First-principles data

We ran r²SCAN on an In atom (bonded to 5 O; 3.81 Å from the defect) at an O vacancy holding one H (charge +1; as H on metal; the missing O was bonded to 3 In and 1 Zn; nearest metals In at 2.1 Å, In at 2.3 Å, Zn at 2.4 Å, In at 2.7 Å and Zn at 3.1 Å) in amorphous In-Ga-Zn-O (In:Ga:Zn = 4:2:3) (remark: such values missed their lab check, which had only other elements; a learned potential made the glass) and found that its C_Q (e²qQ/h) of ¹¹⁵In is -177 MHz and its ηQ is 0.88.

We ran r2SCAN + Landauer transport on O solute at the Cu Σ5(210)[001] STGB (fcc) (interstitial occupancy, solute areal density of 7.0×10¹⁴ cm⁻²) (remark: this method missed its lab check on pure metals' clean boundaries) and found that its increase in resistance-area product over the clean boundary is 1.11 fΩ m², its area-specific resistance is 1.26 fΩ m², its average electron reflection coefficient is 59.3 % and its Landauer conductance per unit cross-sectional area is 0.4714 ×10¹⁵ S/m².

We ran r²SCAN on Hg on Zr's site in monoclinic ZrO2 (P21/c) (net spin 1 μB at charge -1 and 0 μB at charge -2) (remark: one charge is never the lowest (negative U); such values missed their lab check) and found that its Franck–Condon relaxation energy in charge state -1 after a vertical transition from charge state -2 is 0.64 eV, its HR factor, q = -1, starting at the q = -2 geometry is 18, its effective phonon energy ħΩ in charge state -1, along the -1/-2 configuration coordinate is 25 meV, its Franck–Condon relaxation energy in charge state -2 after a vertical transition from charge state -1 is 0.83 eV, its HR factor, q = -2, starting at the q = -1 geometry is 24 and its effective phonon energy ħΩ in charge state -2, along the -1/-2 configuration coordinate is 27 meV.

We ran PBE0-D3(BJ)/SMD//B3LYP-D4 on Ti–N bond cleavage in Ti(OH)3-NH2 (a cluster model of an oxidized titanium nitride surface) by HCl in aqueous solution (3 additional explicit water molecules, 1 M preassociated etchant, incoming ligand binds to the metal first) (remark: this method missed its lab check; the change with temperature is unreliable; a lower path may exist; the metal has fewer neighbors than in many solids, so may react far more easily than its film; the metal may hold too few waters; ωB97M-V's barriers on metals are below measured ones) and found that its log10 of the pseudo-first-order Eyring rate constant per bond in s⁻¹ at 80 °C and 1 mol/L preassociated etchant is -2.2.

When the reaction O-SiMe3* + H2O2 → O-SiMe2(OMe)* + H2O (oxidant's insertion; following O-H* + SiMe3(NMe2) → O-SiMe3* + HNMe2; the grafted Si is bonded to one O of the surface) on low-cristobalite SiO2(101) with 4.9 single silanol groups per square nanometre (surface cell area 1.63 nm²) is calculated with r2SCAN+rVV10, the bond distance of the new Si-O bond in the product state is 1.63 Å and the bond distance of the new C-O bond in the product state is 1.42 Å.

When gaseous MoO is calculated with PBE0-D3(BJ), the total dipole moment is 3.24 D, the HOMO energy, E_HOMO is -5.27 eV, the computed energy difference between the LUMO and the HOMO is 2.55 eV, the zero-point correction is 5.8 kJ/mol, the standard absolute molar entropy, 298 K is 242 J/(mol K) and the strongest IR band position (harmonic) is 971 1/cm.

When Ga-doped rutile TiO2 with 2 Ga replacing Ti and 1 O vacancy per 8 formula units (+2% biaxially strained (110) film, most favorable arrangement found, P1 structure, a ≤ b in the ideal rutile setting) is calculated with LDA (remark: not checked against measurements; for one orientation of the dopants), the a is 4.561 Å, the b-axis length is 4.568 Å, the unit-cell dimension c is 3.005 Å, the formula unit volume Vfu is 31.30 Å³ and the largest cell-angle deviation Δθ_max from 90° is 0.2 °.

When molybdenum monoboride (I41/amd) (at the r2SCAN equilibrium geometry) is calculated with PBEsol + Boltzmann transport with a constant mean free path (remark: not checked against measurements), the transverse orbital magnetoresistance Δρ/ρ at Bλ = 100 T nm (averaged over three axes) is 1.3 %, the transverse orbital magnetoresistance Δρ/ρ at Bλ = 1000 T nm (averaged over three axes) is 40 %, the relative resistivity change from orbital motion in a longitudinal magnetic field, averaged over three axes at Bℓ = 100 T nm is 0.68 % and the relative resistivity change from orbital motion in a longitudinal magnetic field, averaged over three axes at Bℓ = 1000 T nm is 17 %.

When the reaction O-[C3H9Si]* + MoOF4 → O-MoOF3* + [C3H9Si]F at a full inhibitor layer of (dimethylamino)trimethylsilane (bound by SiMe3(NMe2) + H* → SiC3H9* + C2H7N; 2.7 per nm²) on a-Al2O3 (7.2 OH/nm²) (1.11 nm² slab cell, gas phase at 10 Pa) is calculated with transition-state theory on HSE06-D3(BJ)//r2SCAN+rVV10 (remark: not checked against measurements; an unconfirmed saddle; one patch of a glass that a learned potential made; the slab has a lower form; with estimated vibrations), the log10 of the net rate per site in s⁻¹ at 250 °C, for this reaction in the absence of competing ones is -5.6, the log10 of the net rate per site in s⁻¹ at 400 °C, for this reaction in the absence of competing ones is -4.6 and the log10 of the net rate per site in s⁻¹ at 550 °C, for this reaction in the absence of competing ones is -4.0.

We ran r2SCAN ΔSCF on r2SCAN+rVV10 geometries on a Si atom (bonded to N and 3 C) of intact adsorbed SiMe3(NMe2) on clean Al(111) (areal coverage of 0.91 per square nanometer) (remark: not checked against measurements) and found that its initial-state part of the Si 2p3/2 shift (relative to Si bonded to N and 3 C in gaseous SiMe3(NMe2), after adding the adsorbate-free surface's work function) is 1.76 eV.

When YIrGe2 (yttrium iridium germanide) (Immm) (structure optimized with r2SCAN, axes chosen so that c > b > a) is calculated with PBEsol + Boltzmann transport with a constant relaxation time (remark: the same calculation in r2SCAN missed its lab check on Hall coefficients for a constant mean free path; so anisotropic that a polycrystal's value can lie far from the mean), the ordinary RH at 295 K (H ∥ a, low-field limit, negative if electron-like) is -20.4 ×10⁻¹⁰ m³/C, the normal Hall coefficient at 295 K (low field along b, negative for n-type conduction) is 5.11 ×10⁻¹⁰ m³/C, the 295 K low-field ordinary Hall coefficient (B along c, electrons negative, holes positive) is 2.48 ×10⁻¹⁰ m³/C and the ordinary Hall coefficient R0 in the weak-field limit at 295 K, averaged over directions (negative for electron-like carriers) is -4.26 ×10⁻¹⁰ m³/C.

When a surface Al atom (bonded to 3 N, and to F of the adsorbate; 0.2 Å below the adsorbate-free surface's top heavy atom; one of 2 alike) beside intact adsorbed SiF4 on pristine AlN (10-10) facet (areal coverage of 1.08 per square nanometer) is calculated with r2SCAN ΔSCF on r2SCAN+rVV10 geometries (remark: its lab check passed, but had no case like this; its calibration, in a metal, may not carry over; at best metastable, as a reacted form is lower), the Al 2p3/2 BE (vs. E_vac of the adsorbate-free surface, one-point calibration to experiment) is 78.45 eV.